We ran r2SCAN meta-GGA on PtNi$_4$Sc (Cmmm) and found that its average distance d$_{avg}$ from Pt to the 6 nearest atoms is 2.492 Å.
When PbRh$_8$Ge$_5$Si$_2$ (Pm) (two widely spaced dopants) is calculated with TM, the density of states N(E) averaged over approximately E$_F$ ± 0.4 eV is 0.461 states/eV per atom.
We ran r2SCAN meta-GGA on Ni4AgS8 (F-43m) and found that its density of states N(E) averaged over approximately E$_F$ ± 0.4 eV is 0.502 states/eV per atom.
We ran r2SCAN meta-GGA on the (100) surface of Co$_2$SrGeP (I4mm) (thickness t = 5.7 Å) and found that its work function Φ is 3.63 eV.
When the point defect Sb$_\text{P}$ (site 1 of 6) in Ga$_7$P$_6$As (Cm) (substituted fraction x = 1/12) is calculated with r2SCAN meta-GGA, the substitution energy E$_{sub}$ is 1.01 eV.
We ran optB88-vdW on Sc substituting for Hf in HfZr3Bi4 (Pmmn) (1 in 4) (remark: doubtful: it includes the strain energy of another functional's geometry) and found that its substitution energy E$_{sub}$ is -0.75 eV.
When W substituting for Nb in ZrTaNb2 (P4/mmm) (12.5% W) is calculated with r2SCAN meta-GGA, the a-axis length is 3.333 Å, the lattice parameter c is 6.859 Å, the average distance from the dopant site to its 14 nearest neighbors is 3.091 Å and the per-atom volume change ΔV/V$_0$ is -1.019 %.
We ran r2SCAN meta-GGA on Pt$_7$Co$_2$ (Fmmm) and found that its mean atomic volume is 14.5 Å^3/atom.
When the point defect Bi$_\text{Te}$ (site 2 of 2) in SnPb$_4$Se$_2$Te$_3$ (C2/m) (substituted fraction x = 1/9) is calculated with PET-MAD-S 1.6 (machine-learned potential), the substitution energy E$_{sub}$ is 1.27 eV.
We ran r2SCAN meta-GGA on the (110) surface of CeSi$_2$ (I4$_1$/amd) (thickness t = 5.7 Å) (remark: doubtful: the average over energy may be far from the value at the Fermi level itself, and can even change the other way) and found that its density of states N(E) averaged over approximately E$_F$ ± 0.2 eV is 1.948 states/eV per atom.
When the point defect Ge$_\text{Bi}$ in Bi$_3$Sr$_5$ (P6$_3$/mcm) (substituted fraction x = 1/12) is calculated with DFT (PBEsol), the density of states N(E) averaged over approximately E$_F$ ± 0.4 eV is 0.318 states/eV per atom.
When the (110) surface of Ni$_3$Co$_2$Fe$_3$ (P4mm) (thickness t = 8.6 Å) is calculated with DFT (PBEsol), the mean nearest-neighbour (NN) spacing is 2.406 Å, the distance between the top and bottom atomic planes of the slab is 6.993 Å and the minimum distance between any two atoms is 2.354 Å.